DFT results

Compound, Space group, Method, Remark, Energy of mixing from CdSn2O2Br2 and CdGe2O2Br2 in the C2/m structure [meV/atom]
CdSnGeO2Br2, Cm, r²SCAN+rVV10, doubtful: the cell and its end members may not have kept one structure, 2.570